Relaxed structures from a DFT study of these cases:
- a bilayer of GaSe-type GaInSe2 (Se-In-Ga-Se from the bottom) on GaSe-type GaInSe2 (Se-Ga-In-Se from the bottom) in AbbA BccB stacking; sites lettered from the bottom, anions in capitals
- a bilayer of GaSe-type GaInSe2 (Se-In-Ga-Se from the bottom) on GaSe-type GaInSe2 (Se-Ga-In-Se from the bottom) midway between AbbA BccB and AbbA CaaC stacking; sites lettered from the bottom, anions in capitals
- a bilayer of GaSe-type GaInSe2 (Se-In-Ga-Se from the bottom) on GaSe-type GaInSe2 (Se-Ga-In-Se from the bottom) in AbbA AbbA stacking; sites lettered from the bottom, anions in capitals
- a bilayer of GaSe-type GaInSe2 (Se-In-Ga-Se from the bottom) on GaSe-type GaInSe2 (Se-Ga-In-Se from the bottom) sliding from AbbA BccB to AbbA CaaC stacking; sites lettered from the bottom, anions in capitals
- a bilayer of GaSe-type GaInSe2 (Se-In-Ga-Se from the bottom) on GaSe-type GaInSe2 (Se-Ga-In-Se from the bottom) with its upper layer shifted 1/6 of the cell's long diagonal from AbbA AbbA stacking; sites lettered from the bottom, anions in capitals
- a bilayer of GaSe-type GaInSe2 (Se-In-Ga-Se from the bottom) on GaSe-type GaInSe2 (Se-Ga-In-Se from the bottom) with its upper layer shifted 5/12 of the cell's long diagonal from AbbA AbbA stacking; sites lettered from the bottom, anions in capitals

They can include metastable forms, forms that only their symmetry keeps from distorting, and reference structures, such as a clean host or a free molecule. Many lattices were held, and may come from another functional.

A free-standing sheet (1 Ga, 1 In and 2 Se atoms), relaxed in r2SCAN+rVV10 with the lattice free:
4
Lattice="3.3537 -1.9363 0 3.3537 1.9363 0 0 0 20" pbc="T T F"
Se 0 0 7.459
Ga 2.236 0 8.577
In 2.236 0 11.191
Se 0 0 12.54

A free-standing sheet (2 Ga, 2 In and 4 Se atoms), relaxed in r2SCAN+rVV10:
8
Lattice="3.3537 -1.9363 0 3.3537 1.9363 0 0 0 28" pbc="T T F"
Se 0 0 6.992
Ga 2.236 0 8.109
In 2.236 0 10.724
Se 0 0 12.075
Se 0 0 15.925
In 2.236 0 17.276
Ga 2.236 0 19.891
Se 0 0 21.008

A free-standing sheet (2 Ga, 2 In and 4 Se atoms), relaxed in r2SCAN+rVV10 with the layers' lateral shift held:
8
Lattice="3.3537 -1.9363 0 3.3537 1.9363 0 0 0 28" pbc="T T F"
Se 0.015 0 7.136
Ga 2.25 0 8.253
In 2.223 0 10.867
Se 6.691 0 12.218
Se 1.14 0 15.782
In 3.371 0 17.133
Ga 3.334 0 19.747
Se 1.099 0 20.864

A free-standing sheet (2 Ga, 2 In and 4 Se atoms), relaxed in r2SCAN+rVV10:
8
Lattice="3.3537 -1.9363 0 3.3537 1.9363 0 0 0 28" pbc="T T F"
Se 0 0 7.321
Ga 2.236 0 8.438
In 2.236 0 11.052
Se 0 0 12.402
Se 2.236 0 15.598
In 4.472 0 16.948
Ga 4.472 0 19.562
Se 2.236 0 20.679

A free-standing sheet (2 Ga, 2 In and 4 Se atoms), relaxed in r2SCAN+rVV10 with the layers' lateral shift held:
8
Lattice="3.3537 -1.9363 0 3.3537 1.9363 0 0 0 28" pbc="T T F"
Se 6.697 0 7.289
Ga 2.225 0 8.406
In 2.246 0 11.02
Se 0.011 0 12.37
Se 2.789 0 15.63
In 5.028 0 16.98
Ga 5.035 0 19.594
Se 2.799 0 20.711

A free-standing sheet (2 Ga, 2 In and 4 Se atoms), relaxed in r2SCAN+rVV10 with the layers' lateral shift held:
8
Lattice="3.3537 -1.9363 0 3.3537 1.9363 0 0 0 28" pbc="T T F"
Se 6.705 0 7.267
Ga 2.233 0 8.384
In 2.24 0 10.998
Se 0.002 0 12.348
Se 3.355 0 15.652
In 5.593 0 17.002
Ga 5.587 0 19.616
Se 3.351 0 20.733

A free-standing sheet (1 Ga, 1 In and 2 Se atoms), relaxed in r2SCAN+rVV10:
4
Lattice="3.3537 -1.9363 0 3.3537 1.9363 0 0 0 28" pbc="T T F"
Se 0 0 11.46
Ga 2.236 0 12.577
In 2.236 0 15.191
Se 0 0 16.54

A free-standing sheet (1 Ga, 1 In and 2 Se atoms), relaxed in r2SCAN+rVV10:
4
Lattice="3.3302 -1.9363 0 3.3302 1.9363 0 0 0 20" pbc="T T F"
Se 6.658 0 7.454
Ga 2.221 0 8.577
In 2.225 0 11.191
Se 6.658 0 12.547

A free-standing sheet (1 Ga, 1 In and 2 Se atoms), relaxed in r2SCAN+rVV10:
4
Lattice="3.3772 -1.9363 0 3.3772 1.9363 0 0 0 20" pbc="T T F"
Se 0.001 0 7.466
Ga 2.248 0 8.578
In 2.249 0 11.192
Se 0.004 0 12.533

A free-standing sheet (1 Ga, 1 In and 2 Se atoms), relaxed in rev-vdW-DF2 with the lattice free:
4
Lattice="3.3812 -1.9522 0 3.3812 1.9522 0 0 0 20" pbc="T T F"
Se 0 0 7.431
Ga 2.254 0 8.57
In 2.254 0 11.201
Se 0 0 12.567

A free-standing sheet (2 Ga, 2 In and 4 Se atoms), relaxed in rev-vdW-DF2:
8
Lattice="3.3812 -1.9522 0 3.3812 1.9522 0 0 0 28" pbc="T T F"
Se 0 0 6.986
Ga 2.254 0 8.124
In 2.254 0 10.756
Se 0 0 12.125
Se 0 0 15.875
In 2.254 0 17.244
Ga 2.254 0 19.876
Se 0 0 21.014

A free-standing sheet (2 Ga, 2 In and 4 Se atoms), relaxed in rev-vdW-DF2 with the layers' lateral shift held:
8
Lattice="3.3812 -1.9522 0 3.3812 1.9522 0 0 0 28" pbc="T T F"
Se 0.019 0 7.125
Ga 2.273 0 8.263
In 2.238 0 10.895
Se 6.741 0 12.264
Se 1.146 0 15.736
In 3.395 0 17.105
Ga 3.365 0 19.737
Se 1.111 0 20.875

A free-standing sheet (2 Ga, 2 In and 4 Se atoms), relaxed in rev-vdW-DF2:
8
Lattice="3.3812 -1.9522 0 3.3812 1.9522 0 0 0 28" pbc="T T F"
Se 0 0 7.32
Ga 2.254 0 8.457
In 2.254 0 11.089
Se 0 0 12.459
Se 2.254 0 15.542
In 4.508 0 16.91
Ga 4.508 0 19.543
Se 2.254 0 20.68

A free-standing sheet (2 Ga, 2 In and 4 Se atoms), relaxed in rev-vdW-DF2 with the layers' lateral shift held:
8
Lattice="3.3812 -1.9522 0 3.3812 1.9522 0 0 0 28" pbc="T T F"
Se 6.753 0 7.29
Ga 2.245 0 8.427
In 2.263 0 11.059
Se 0.01 0 12.429
Se 2.811 0 15.572
In 5.068 0 16.941
Ga 5.077 0 19.573
Se 2.823 0 20.71

A free-standing sheet (2 Ga, 2 In and 4 Se atoms), relaxed in rev-vdW-DF2 with the layers' lateral shift held:
8
Lattice="3.3812 -1.9522 0 3.3812 1.9522 0 0 0 28" pbc="T T F"
Se 6.76 0 7.263
Ga 2.251 0 8.401
In 2.258 0 11.033
Se 0.002 0 12.402
Se 3.383 0 15.598
In 5.639 0 16.967
Ga 5.633 0 19.599
Se 3.378 0 20.737

A free-standing sheet (1 Ga, 1 In and 2 Se atoms), relaxed in rev-vdW-DF2:
4
Lattice="3.3812 -1.9522 0 3.3812 1.9522 0 0 0 28" pbc="T T F"
Se 0 0 11.432
Ga 2.254 0 12.571
In 2.254 0 15.202
Se 0 0 16.568

A free-standing sheet (1 Ga, 1 In and 2 Se atoms), relaxed in rev-vdW-DF2:
4
Lattice="3.3576 -1.9522 0 3.3576 1.9522 0 0 0 20" pbc="T T F"
Se 6.713 0 7.426
Ga 2.24 0 8.571
In 2.242 0 11.201
Se 6.712 0 12.575

A free-standing sheet (1 Ga, 1 In and 2 Se atoms), relaxed in rev-vdW-DF2:
4
Lattice="3.4049 -1.9522 0 3.4049 1.9522 0 0 0 20" pbc="T T F"
Se 0.002 0 7.438
Ga 2.269 0 8.571
In 2.266 0 11.203
Se 0.003 0 12.561

A free-standing sheet (1 Ga, 1 In and 2 Se atoms), relaxed in optB86b-vdW with the lattice free:
4
Lattice="3.3714 -1.9465 0 3.3714 1.9465 0 0 0 20" pbc="T T F"
Se 0 0 7.431
Ga 2.248 0 8.572
In 2.248 0 11.198
Se 0 0 12.569

A free-standing sheet (2 Ga, 2 In and 4 Se atoms), relaxed in optB86b-vdW:
8
Lattice="3.3714 -1.9465 0 3.3714 1.9465 0 0 0 28" pbc="T T F"
Se 0 0 6.989
Ga 2.248 0 8.13
In 2.248 0 10.756
Se 0 0 12.13
Se 0 0 15.87
In 2.248 0 17.244
Ga 2.248 0 19.87
Se 0 0 21.011

A free-standing sheet (2 Ga, 2 In and 4 Se atoms), relaxed in optB86b-vdW with the layers' lateral shift held:
8
Lattice="3.3714 -1.9465 0 3.3714 1.9465 0 0 0 28" pbc="T T F"
Se 0.02 0 7.129
Ga 2.267 0 8.269
In 2.23 0 10.896
Se 6.721 0 12.27
Se 1.144 0 15.73
In 3.386 0 17.104
Ga 3.354 0 19.731
Se 1.107 0 20.871

A free-standing sheet (2 Ga, 2 In and 4 Se atoms), relaxed in optB86b-vdW:
8
Lattice="3.3714 -1.9465 0 3.3714 1.9465 0 0 0 28" pbc="T T F"
Se 0 0 7.314
Ga 2.248 0 8.454
In 2.248 0 11.081
Se 0 0 12.456
Se 2.248 0 15.545
In 4.495 0 16.918
Ga 4.495 0 19.545
Se 2.248 0 20.686

A free-standing sheet (2 Ga, 2 In and 4 Se atoms), relaxed in optB86b-vdW with the layers' lateral shift held:
8
Lattice="3.3714 -1.9465 0 3.3714 1.9465 0 0 0 28" pbc="T T F"
Se 6.733 0 7.286
Ga 2.238 0 8.427
In 2.257 0 11.053
Se 0.01 0 12.428
Se 2.803 0 15.573
In 5.054 0 16.946
Ga 5.062 0 19.573
Se 2.815 0 20.714

A free-standing sheet (2 Ga, 2 In and 4 Se atoms), relaxed in optB86b-vdW with the layers' lateral shift held:
8
Lattice="3.3714 -1.9465 0 3.3714 1.9465 0 0 0 28" pbc="T T F"
Se 6.74 0 7.26
Ga 2.245 0 8.4
In 2.251 0 11.027
Se 0.002 0 12.401
Se 3.373 0 15.599
In 5.623 0 16.973
Ga 5.616 0 19.6
Se 3.369 0 20.74

A free-standing sheet (1 Ga, 1 In and 2 Se atoms), relaxed in optB86b-vdW:
4
Lattice="3.3714 -1.9465 0 3.3714 1.9465 0 0 0 28" pbc="T T F"
Se 0 0 11.431
Ga 2.248 0 12.572
In 2.248 0 15.198
Se 0 0 16.569

A free-standing sheet (1 Ga, 1 In and 2 Se atoms), relaxed in optB86b-vdW:
4
Lattice="3.3478 -1.9465 0 3.3478 1.9465 0 0 0 20" pbc="T T F"
Se 6.694 0 7.425
Ga 2.233 0 8.572
In 2.235 0 11.197
Se 6.693 0 12.576

A free-standing sheet (1 Ga, 1 In and 2 Se atoms), relaxed in optB86b-vdW:
4
Lattice="3.395 -1.9465 0 3.395 1.9465 0 0 0 20" pbc="T T F"
Se 0.002 0 7.437
Ga 2.262 0 8.572
In 2.26 0 11.199
Se 0.003 0 12.562

A free-standing sheet (1 Ga, 1 In and 2 Se atoms), relaxed in LDA with the lattice free:
4
Lattice="3.3107 -1.9114 0 3.3107 1.9114 0 0 0 20" pbc="T T F"
Se 0 0 7.475
Ga 2.207 0 8.596
In 2.207 0 11.173
Se 0 0 12.525

A free-standing sheet (2 Ga, 2 In and 4 Se atoms), relaxed in LDA:
8
Lattice="3.3107 -1.9114 0 3.3107 1.9114 0 0 0 28" pbc="T T F"
Se 0 0 7.103
Ga 2.207 0 8.224
In 2.207 0 10.801
Se 0 0 12.157
Se 0 0 15.843
In 2.207 0 17.199
Ga 2.207 0 19.776
Se 0 0 20.897

A free-standing sheet (2 Ga, 2 In and 4 Se atoms), relaxed in LDA with the layers' lateral shift held:
8
Lattice="3.3107 -1.9114 0 3.3107 1.9114 0 0 0 28" pbc="T T F"
Se 0.013 0 7.247
Ga 2.22 0 8.367
In 2.196 0 10.944
Se 6.607 0 12.301
Se 1.116 0 15.699
In 3.319 0 17.055
Ga 3.301 0 19.633
Se 1.093 0 20.753

A free-standing sheet (2 Ga, 2 In and 4 Se atoms), relaxed in LDA:
8
Lattice="3.3107 -1.9114 0 3.3107 1.9114 0 0 0 28" pbc="T T F"
Se 0 0 7.468
Ga 2.207 0 8.589
In 2.207 0 11.166
Se 0 0 12.524
Se 2.207 0 15.477
In 4.414 0 16.833
Ga 4.414 0 19.411
Se 2.207 0 20.531

A free-standing sheet (2 Ga, 2 In and 4 Se atoms), relaxed in LDA with the layers' lateral shift held:
8
Lattice="3.3107 -1.9114 0 3.3107 1.9114 0 0 0 28" pbc="T T F"
Se 6.611 0 7.436
Ga 2.197 0 8.556
In 2.217 0 11.133
Se 0.01 0 12.49
Se 2.753 0 15.511
In 4.963 0 16.867
Ga 4.97 0 19.444
Se 2.763 0 20.564

A free-standing sheet (2 Ga, 2 In and 4 Se atoms), relaxed in LDA with the layers' lateral shift held:
8
Lattice="3.3107 -1.9114 0 3.3107 1.9114 0 0 0 28" pbc="T T F"
Se 6.618 0 7.399
Ga 2.203 0 8.519
In 2.212 0 11.096
Se 0.003 0 12.454
Se 3.314 0 15.546
In 5.523 0 16.904
Ga 5.514 0 19.481
Se 3.307 0 20.601

A free-standing sheet (1 Ga, 1 In and 2 Se atoms), relaxed in LDA:
4
Lattice="3.3107 -1.9114 0 3.3107 1.9114 0 0 0 28" pbc="T T F"
Se 0 0 11.475
Ga 2.207 0 12.596
In 2.207 0 15.173
Se 0 0 16.525

A free-standing sheet (1 Ga, 1 In and 2 Se atoms), relaxed in LDA:
4
Lattice="3.2875 -1.9114 0 3.2875 1.9114 0 0 0 20" pbc="T T F"
Se 6.573 0 7.469
Ga 2.193 0 8.596
In 2.195 0 11.172
Se 6.572 0 12.532

A free-standing sheet (1 Ga, 1 In and 2 Se atoms), relaxed in LDA:
4
Lattice="3.3339 -1.9114 0 3.3339 1.9114 0 0 0 20" pbc="T T F"
Se 0.002 0 7.482
Ga 2.221 0 8.597
In 2.219 0 11.174
Se 0.003 0 12.517

A free-standing sheet (2 Ga, 2 In and 4 Se atoms), relaxed in r2SCAN+rVV10 with the layers' lateral shift held:
8
Lattice="3.3537 -1.9363 0 3.3537 1.9363 0 0 0 28" pbc="T T F"
Se 3.356 1.918 7.212
Ga 2.238 -0.018 8.33
In 2.234 0.016 10.944
Se 3.351 -1.915 12.295
Se 3.351 0.463 15.705
In 5.588 0.468 17.056
Ga 5.592 0.502 19.67
Se 3.356 0.502 20.788
